DFT results

PBEsol predicts that a neutral Si_Ge center in ordered Ge0.25Si0.75 (No. 160) (28-atom cell, Si-rich) (remark: doubtful: it includes the strain energy of another functional's geometry) has a formation energy of 0.1 eV. PBE gives ordered Al0.75Ga0.25As (No. 215) a formation energy from the elements of -0.4 eV atom⁻¹. PBEsol predicts that the (11-20) surface of Ti2N (R-3m) (6.0 Å film) has a mean distance to the closest neighbouring atom of 1.977 Å, a vertical distance between the film's topmost and bottommost nuclei of 4.412 Å and a closest atom–atom distance of 1.917 Å. PBE predicts that Sb substituting for Cd in Mg2CdZnO4 (P4mm) (1 in 4) has a computed largest energy gap near the Fermi level of 0.215 eV and a computed gap between the highest occupied and lowest unoccupied levels of 0.000 eV.